{"formula": "zircon-type HfSiO4", "case": "Si_Hf–H_i, charge +2, spin 1/2, about C1 symmetry, nucleus: H with 1 O at 0.98 Å, part of the defect, 2.79 Å from the atom with the most spin", "xc": "HSE", "isotropic component of the ¹H hyperfine tensor [MHz]": 0.08, "¹H dipolar hyperfine coupling T (A∥ = a_iso + 2T) [MHz]": 2.70, "site spin magnetisation (Voronoi-cell integration) [electrons]": -0.001}